HSE06 predicts that Be on C's site in 4H-SiC (P63mc) (on the quasi-cubic site of C, net spin 2 μB at charge 0 and 1 μB at charge -1) (remark: the same atoms are lower as another defect; the spin is unsure) has a (0/1-) thermodynamic transition level above the valence band edge of 1.65 eV and a (0/1-) thermodynamic transition level below the conduction band edge of 1.49 eV. In experiments on SiC (6H, P63mc), the defect level above the valence band is 0.6 eV (for Be, acceptor, deep Be centres with adjacent C vacancy). In experiments on SiC (phase not stated), the defect level above the valence band is 0.42 eV (for Be, acceptor, simplified-model analysis, Hall measurements). HSE06 on r2SCAN geometries gives an O atom (bonded to 3 Zn; 3.27 Å from the defect) at an O vacancy (charge +2; the missing O was bonded to 1 Ga and 3 Zn; nearest metals Ga at 2.1 Å, Zn at 2.4 Å, Zn at 2.4 Å, Zn at 2.6 Å and Zn at 2.9 Å) in amorphous InGaZnO_x (In/Ga/Zn molar ratio 1/3/6) (remark: such values missed their lab check; a learned potential made the glass; includes a lasting rearrangement of the glass) a ¹⁷O QCC (C_Q) of 5.35 MHz. B2GP-PLYP-D3(BJ)//ωB97X-D3(BJ) predicts that the gas-phase ion-pair formation e⁻ + Zr(NEt2)2 → Zr(NEt2)⁻ + NEt2⁺ (rearranged) + e⁻ (remark: not checked against measurements; a ground state's spin is unsure; spin-contaminated; an electronic state is unsure) has a thermochemical threshold at 0 K of 8.65 eV. LAK on r2SCAN geometries gives an O atom (neighbours Ga at 1.84 Å (which has 5 O), Ga at 1.85 Å (3 O), Zn at 2.04 Å (5 O); 3.24 Å from the defect) at an O vacancy (charge +1; the missing O was bonded to 3 Ga; nearest metals Ga at 1.6 Å, Ga at 2.7 Å, Ga at 2.8 Å, Ga at 3.1 Å and Ga at 3.4 Å) in a-GaZnO (Ga:Zn = 5:1) (remark: not checked against measurements; a learned potential made the glass; this form is never the stable one in HSE06) a ¹⁷O isotropic hfcc of -65.4 MHz, a ¹⁷O hyperfine tensor eigenvalue closest to zero of -52.3 MHz, a ¹⁷O hyperfine principal value (intermediate in magnitude) of -52.5 MHz and a largest-magnitude principal component of the oxygen-17 hyperfine interaction of -91.4 MHz. r2SCAN ΔSCF predicts that an O atom (of a hydroxyl; neighbours In at 2.27 Å (which has 6 O), In at 2.32 Å (6 O), In at 2.44 Å (5 O); H at 1.004 Å; 1.0 Å from the defect) at interstitial H (charge -1; as a hydroxyl; nearest metals Ga at 2.5 Å, In at 2.5 Å, In at 2.6 Å, In at 2.7 Å and Zn at 2.8 Å) in amorphous InGaZnO_x (In/Ga/Zn molar ratio 1/1/4) (remark: a learned potential made the glass; it may ionize in a larger cell; metals trap two of the electrons, and in HSE06 such forms are almost never as stable as charge +1; includes a lasting rearrangement of the glass; without the cell's charged background, about 0.2 eV higher per unit of positive charge) has an oxygen 1s core-level binding energy minus its mean value in the film without defects of 0.50 eV. DD-PBE0 on HSE06 geometries predicts that a Cu_{Zn} center in OZn (charge 0, spin 1/2, about Cs symmetry, nucleus: Zn with 4 O at 1.96 to 1.99 Å, 3.17 Å from the atom with the most spin) (remark: its structure isn't quite that of the measured centre; the isotropic part lacks core polarization) has an isotropic hyperfine coupling constant of ⁶⁷Zn of -1.28 MHz and an axial hyperfine parameter b(⁶⁷Zn) (where A∥ = a + 2b) of -0.30 MHz. LDA predicts that a rutile TiO2 supercell (16 formula units) with 1 Y substituting for Ti and 1 F for O (most stable of the configurations tested, unstressed, monoclinic Cm, axes as in ideal rutile with a ≤ b) (remark: the same calculation in r2SCAN+rVV10 missed its lab check; the rutile cell can't hold a distortion that may lower it; functionals disagree on how polar it is; the cell is polar, so this may be a frozen ferroelectric's response; undoped rutile TiO2 comes out much too soft) has a soft-mode frequency ωs in the a direction of 49 1/cm, a soft TO mode frequency for E ∥ b of 49 1/cm, a wavenumber of the soft transverse optical phonon polarised along c of 51 1/cm, a soft-mode share of the a-axis lattice permittivity of 0.18, a ratio of the soft-mode dielectric strength to the ionic permittivity along b of 0.18 and a proportion of the ionic dielectric response along c arising from the soft phonon of 0.59. LDA gives Sn-substituted Pbca HfO2 (antipolar orthorhombic), Sn/(all cations) = 18.8% (relaxed lattice parameters and positions (zero stress), one Hf26Sn6O64 SQS, no configurational averaging) (remark: not checked against measurements) a shortest cell edge in the pseudocubic setting of 4.954 Å, a pseudocubic lattice parameter bpc, with apc ≤ bpc ≤ cpc of 5.007 Å and a longest cell edge in the pseudocubic setting of 5.174 Å. scalar-relativistic PBE0 gives an isolated pair of neutral Co and Pb atoms (lowest electronic state found, head-on collision, by centre-of-mass energy) (remark: not checked against measurements; lacks spin-orbit coupling, which matters here) an apsis of the collision at 1 eV of 1.947 Å, an apsis of the collision at 3 eV of 1.843 Å, an apsis of the collision at 10 eV of 1.654 Å, an apsis of the collision at 30 eV of 1.421 Å and an apsis of the collision at 100 eV of 1.145 Å. PBE0-D3(BJ) on r2SCAN+rVV10 geometries predicts that the reaction Si-O + H2O → Si-OH + H-O of one molecule with one Si-O bond in amorphous SiOCN with 11% H (modelled as Si40O40N18C10H14) (at one 1.63 Å bond picked as typical, with the attacked Si bonded to 2 O, 1 N and 1 C, and the leaving O to 2 Si at an angle of 126° to the bond) (remark: the glass is a bond-switching model; the attacked bond doesn't fully break) has a calculated Γ-point band gap of the cell at the transition state of 6.44 eV and a calculated zone-center band gap of the reacted supercell of 6.28 eV. r2SCAN-D4/SMD//B3LYP-D4 with no outer waters predicts that [Ga(C3H2O4)(H2O)4]^+ + C3H2O4^2- = [Ga(C3H2O4)2(H2O)2]^- + 2 H2O (aqueous) (ligand, in any protonation state: malonate) (remark: the same calculation in ωB97M-V/SMD missed its lab check; the method's mean absolute error on like measurements is 8.8 log units) has a log₁₀ K_bind (25 °C) of 20.4. r2SCAN predicts that the Al adatom on Al/Ni-terminated D513 Ni2Al3(11-20) (unreconstructed surface) (remark: this method missed its lab check on pure metals' adatoms; its lowest form is Al on Ni's site plus Ni adatom; this ideal face wouldn't be stable in equilibrium) has a migration energy along [001] of 0.58 eV, a saddle-point energy for migration along [001] relative to the path's lowest metastable state of 0.55 eV, a migration barrier perpendicular to [001] of 1.12 eV and a diffusion barrier across [001] measured from the lowest-energy metastable state on the pathway of 1.08 eV. LDA gives an antiparallel bilayer of GaSe-type AlTe on InSe in AbbA BaaB stacking (sites lettered from the bottom, anions in capitals, strained to a common lattice) (remark: not checked against measurements) a calculated bandgap of 1.09 eV. ωB97M-V//ωB97X-D3(BJ) gives Cl-atom loss on electron ionization of gaseous NiClBr (products: NiBr⁺ + Cl + 2 e⁻) (remark: not checked against measurements; a ground state's spin is unsure) a thermochemical threshold at 0 K of 12.66 eV. r2SCAN predicts that an O atom (bonded to 2 In and 2 Ga; 3.68 Å from the defect) at interstitial H (charge +1; as a hydroxyl; nearest metals Ga at 2.4 Å, Ga at 2.5 Å, In at 2.5 Å, In at 2.6 Å and Ga at 3.1 Å) in a-InGaO (In:Ga = 1:1) (remark: not checked against measurements; a learned potential made the glass; without the cell's charged background, about 0.2 eV higher per unit of positive charge; with the core hole its sign may differ) has an initial-state O 1s core-level binding energy shift relative to the O average in the defect-free film of 0.01 eV and an O 1s binding energy shift in the initial-state approximation, relative to the same atom without the defect of 0.04 eV. ωB97X-D3(BJ) predicts that gaseous HfF4(NHMe2)⁻ (doublet, anion of: (dimethylamine)tetrafluorohafnium) (remark: the ion is at best metastable) has a Hirshfeld partial charge on hafnium of 0.38 e, a lowest net atomic charge on F from Hirshfeld population analysis of -0.35 e, a most positive stockholder (Hirshfeld) charge of any F atom of -0.34 e, a Hirshfeld charge on the dimethylamine ligand of 0.03 e, a Hirshfeld ρs(Hf) of 0.78 and a least positive Hirshfeld spin population of any fluorine atom of 0.01. PBEsol on rescaled r2SCAN geometries predicts that a substrate-free layer, 1.49 nm thick, parallel to the (001) plane of orthorhombic Si2Ti (Fddd) (a < b < c setting, 7 atomic planes, 300 K, I ∥ [100]) (remark: not checked against measurements) has a ballistic conductance divided by width (Gb/W) of 8.83 G₀/nm, an area-specific ballistic conductance G_bal/A of 0.460 ×10¹⁵ S/m², a Sharvin conductance per unit area relative to the bulk value of 0.685 and a CRTA conductivity divided by the bulk value at identical τ of 0.474. transition-state theory on optB88-vdW//r2SCAN+rVV10 predicts that tricarbonyl(trimethylenemethane)ruthenium adsorbed on a full inhibitor layer of butyltrihydroxysilane (bound by Si(nBu)(OH)3 + NH2* → SiC4H11O3* + NH3; 3.4 per nm²), less one molecule per cell, on a-Si3N4 surface bearing 4.3 NH2 groups and 4.3 NH groups per nm² (supercell area of 1.16 nm²) (remark: not checked against measurements; one patch of a glass that a learned potential made; the reference layer relaxed to a lower form; the slab has a lower form; with estimated vibrations) has an Arrhenius activation energy Ea,des for desorption of the intact molecule, T = 250 °C of 0.84 eV, a decadic logarithm of the molecular desorption rate constant in s⁻¹ at 150 °C of 7.6, a decadic logarithm of the molecular desorption rate constant in s⁻¹ at 250 °C of 9.5 and a decadic logarithm of the molecular desorption rate constant in s⁻¹ at 350 °C of 10.8. scalar-relativistic MP2 gives the P + Ni system (two neutral atoms in free space) (lowest electronic state found, relative to the separated-atom limit) (remark: not checked against measurements) an interatomic potential at 0.5 Å of 813.3 eV, an interatomic potential at 0.6 Å of 470.4 eV, an interatomic potential at 0.7 Å of 270.3 eV, an interatomic potential at 0.8 Å of 151.6 eV, an interatomic potential at 0.9 Å of 86.72 eV and an interatomic potential at 1 Å of 50.83 eV. PBEsol on HSE06 geometries gives interstitial Cu in α-quartz SiO2 (P3221) (charge +2, spin 1/2, about C1 symmetry, nucleus: Si with 4 O at 1.57 to 1.69 Å, 2.76 Å from the atom with the most spin, the lower in isotropic coupling's size of 2 such) a spin density integrated over the atom's Voronoi cell of -0.001 electrons. LAK on r2SCAN geometries gives an O atom (neighbours Zn at 1.88 Å (which has 3 O), Zn at 1.95 Å (4 O), In at 2.17 Å (6 O); H at 2.28 Å; 2.28 Å from the defect) with the most spin in its sphere at interstitial H (charge 0; as H on metal; nearest metals Zn at 1.7 Å, Zn at 2.0 Å, Ga at 2.6 Å, Ga at 3.3 Å and In at 3.3 Å) in amorphous In-Ga-Zn oxide (In:Ga:Zn = 1:1:2) (remark: a learned potential made the glass; the structure isn't a minimum in HSE06; this form is never the stable one in HSE06) a ¹⁷O isotropic hfcc of -50.0 MHz, a ¹⁷O hyperfine tensor eigenvalue closest to zero of 0.0 MHz, a ¹⁷O hyperfine principal value (intermediate in magnitude) of 0.0 MHz and a largest-magnitude principal component of the oxygen-17 hyperfine interaction of -149 MHz. r2SCAN predicts that an O atom (bonded to 1 In, 1 Ga and 2 Zn; 2.59 Å from the defect) at an O vacancy holding two H (charge 0; as two H on metals; the missing O was bonded to 2 In, 1 Ga and 1 Zn; nearest metals In at 2.1 Å, Zn at 2.2 Å, Ga at 2.3 Å, In at 2.6 Å and Zn at 3.0 Å) in amorphous InGaZnO4 (remark: such values missed their lab check; a learned potential made the glass) has a ¹⁷O QCC (C_Q) of -2.64 MHz and an asymmetry parameter of the nuclear quadrupole interaction of 0.87. ωB97X-D3(BJ) predicts that the gas-phase ligand exchange Ir(acac)(cod) + Si2H6 → IrH(cod) + CH3C(O)CHC(CH3)OSiH2SiH3 (acac: acetylacetonate, cod: 1,5-cyclooctadiene) has a bond length r(Ir–O) (reactant 1, reacting bond) of 2.06 Å, a MBO of the reacting Ir–O bond in reactant 1 of 0.87, a q(Ir) (Hirshfeld, reactant 1) of 0.20 e, a length of the reacting Si–H bond in the second reactant of 1.49 Å, a MBO(Si–H) for the reacting bond in the second reactant of 0.95 and a Hirshfeld atomic charge of Si at the reaction center in reactant 2 of 0.2 e. ωB97M-V//ωB97X-D3(BJ) predicts that the process e⁻ + SnCl2(OH2) → SnCl(OH2)⁻ + Cl (DEA, gas phase, product anion as loosely associated fragments) (remark: not checked against measurements) has a thermochemical threshold at 0 K of 2.88 eV. one-shot HSE06 on r2SCAN+rVV10 orbitals and geometries gives a vacuum-separated HfO2 (100) slab containing 6 cation planes and constructed from the antipolar orthorhombic structure (space group Pbca) (indexing cell 10.0 Å × 5.2 Å × 5.0 Å, O-to-NH substitution density of 1 per 26 Å² per side) (remark: not checked against measurements; sensitive to the arrangement of H; the k-mesh can miss a band edge) an electron affinity E_vac − EC (bulk EC, avg. of both faces) of 1.71 eV. r2SCAN ΔSCF on r2SCAN+rVV10 geometries gives a C atom (bonded to H, N and C; one of 2 alike) of intact adsorbed pyridine on clean Si0.5Ge0.5(100)-p(2×2) with buckled dimers (at a coverage of 0.82/nm²) (remark: not checked against measurements; one random arrangement of the alloy) an initial-state part of the C 1s shift (relative to C bonded to H, N and C in gaseous pyridine) of 2.19 eV. PBEsol predicts that a single Cu adatom on Cu(100) with a 3:1 Cu:Ir mixed surface layer (remark: not checked against measurements; the adatom is partly embedded, or the surface buckles under it; the added element's arrangement is assumed) has a minimum activation energy for surface diffusion by hopping of 0.486 eV. RPBE//r2SCAN+rVV10 predicts that the reaction H(surface) + 1/2 Br2(g) → Br(surface) + 1/2 H2(g) on Si(100)(2×1)-H (one H atop each dimer atom) with 0.8 Br per nm² substituted for H (cell area 1.18 nm²) (remark: r2SCAN+rVV10 missed its lab check on metals) has a mean reaction energy between zero coverage and this coverage of -1.17 eV. HSE06 predicts that tetragonal CdPt2Zn (P4/mmm) (remark: not checked against measurements) has a total Fermi surface area, summed over both spins of 25.5 Å⁻², a Fermi velocity averaged over the Fermi surface of 14.1 ×10⁵ m/s and a g(EF), electronic density of states per atom at the Fermi level of 0.189 states/(eV atom). rev-vdW-DF2 predicts that the reaction MoF6* → MoF5* + F* on Si-terminated tetragonal MoSi2(112) precovered with 16.9 Si per nm² (1.24 nm² cell) (remark: this method missed its lab check on clean surfaces' barriers; the layer has a lower arrangement that the search missed; the surface itself rearranges; counts from the reactant's rearranged layer; only an estimate, as no saddle converged; the clean surface's value is doubtful; further bonds break past the saddle) has a coverage-induced shift of the transition-state energy from its clean-surface value, both relative to the gas phase of -0.05 eV. r2SCAN+rVV10 predicts that w-GaN with 18.8% Ge and 6.25% compensating vacancies on the cation sublattice (zero external stress, random alloy modelled by one Ga36Ge9N48 SQS, no domain walls) (remark: not checked against measurements) has an e33 of 0.79 C/m², an e31 of -0.43 C/m², an e15 of -0.30 C/m² and an effective e31 of a clamped film of -0.61 C/m². r2SCAN gives diffusion of interstitial Sn in GaN (path: the lowest for long-range travel within one plane, charge +2) (remark: a rival form or path lies close; not checked against measurements) a migration volume ΔVm = ∂Em/∂P of -0.4 Å3, a biaxial strain sensitivity of the activation energy for migration, (001) plane, tension positive of -100 meV/%, a smallest signed change in migration barrier per unit tensile strain over all orientations, uniaxial stress along [100] of -75 meV/% and a highest change in migration barrier per unit tensile strain over all orientations, uniaxial stress along [100] of -5 meV/%.